cubic InP (F-43m, #216), Ge replacing In at a full screw dislocation, Burgers vector 1/2⟨110⟩, line along ⟨110⟩, core structure: glide set, reconstructed with a double period, one defect per 16.7 Å of line
functional: dielectric-dependent r2SCAN hybrid on r2SCAN geometries
remark: the same calculation in r2SCAN missed its lab check in Si
binding energy to the dislocation (positive if they attract, charge +1): 0.33 eV

SiC (P63mc), S on C's site at the Si core of the basal 90° Shockley partial, 4H polytype, Burgers vector 1/3⟨1-100⟩, line along ⟨11-20⟩, glide plane (0001), core structure: glide set, with the single-period reconstruction, one defect per 12.3 Å of line
functional: DFT (r2SCAN)
remark: this method missed its lab check in Si
binding energy to the dislocation (positive if they attract, Fermi level 0.51 eV above the valence band): 1.31 eV
binding energy to the dislocation (positive if they attract, Fermi level 2.07 eV above the valence band): 2.47 eV

cubic Si (Fd-3m, #227), Be substituting for Si at the 90° Shockley partial, Burgers vector 1/6⟨112⟩, line along ⟨110⟩, glide plane (111), core structure: glide set, with the double-period reconstruction, one defect per 15.4 Å of line
functional: dielectric-dependent r2SCAN hybrid on r2SCAN geometries
remark: the same calculation in r2SCAN missed its lab check
binding energy to the dislocation (positive if they attract, Fermi level at mid-gap, charge -1 at the core and -2 in the bulk): 0.49 eV

cubic GaAs (F-43m, #216), F interstitial at the perfect screw (0°) dislocation, Burgers vector 1/2⟨110⟩, line along ⟨110⟩, core structure: glide set, reconstructed with a double period, one defect per 16.0 Å of line
functional: DFT (r2SCAN)
remark: this method missed its lab check in Si
binding energy to the dislocation (positive if they attract, Fermi level at mid-gap, charge +1 at the core and -1 in the bulk): 1.82 eV